Crystal  Symmetry  Case  Method  Remark  ΔE_rxn per atom removed (overall reaction) [eV]
bulk GaF3  R-3c  etch reaction GaF3(s) + 2 iPrOH(g) → GaF(OiPr)2(g) + 2 HF(g)  RPBE//r2SCAN+rVV10  only r2SCAN+rVV10 has a lab check's verdict  1.73